Compound & Case & Method & Remark & Spin density integrated over the atom's Voronoi cell [electrons] \\
\hline
diamond cubic silicon & H–Ag defect pair (Hᵢ–Ag_Si), charge -1, spin 1/2, about Cs symmetry, nucleus: Ag with 1 H at 1.76 Å and 4 Si at 2.36 to 2.79 Å, part of the defect, 2.45 Å from the atom with the most spin & DD-PBE0 on HSE06 geometries & not fully relaxed & 0.147 \\